We ran rev-vdW-DF2 on acetic acid adsorbed on bare NiSi(010), in the setting Pnma, whose b is the shortest axis (molecularly adsorbed at 0.89 per nm²) (remark: not checked against measurements; the thin slab distorts; the surface is metastable, as it has a lower form; at best metastable, as a reacted form is lower in r2SCAN+rVV10) and found that its energy of adsorption, negative when adsorption is favorable is -1.63 eV.